Calculated properties

compound  system  functional  remark  Ea [eV]  reverse activation energy from the adsorbed products [eV]  overall kinetic barrier for reaction and desorption (largest cumulative climb between any state and a later one) [eV]
amorphous SiO₂ with 4.1 OH groups per square nanometer  reaction O-H* + O-V(NMe2)3* → (O)2V(NMe2)2* + HNMe2 (later ligand exchange; following O-H* + V(NMe2)4 → O-V(NMe2)3* + HNMe2; the grafted V is bonded to one O of the surface), surface cell area 1.45 nm²  ωB97M-V//r2SCAN+rVV10 with a CCSD(T) cluster correction  r2SCAN+rVV10 missed its lab check on barriers; a higher saddle may lie on the way; one patch of a glass that a learned potential made  0.65  0.70  0.82